PBEsol0 predicts that lead titanate (R3m) (uniaxial [0001] strain of +1%) has a calculated lowest direct bandgap of 4.185 eV.
GW (G0W0@PBE) predicts that Sr2HfSnO6 (Fm-3m) has a calculated lowest direct bandgap of 5.668 eV.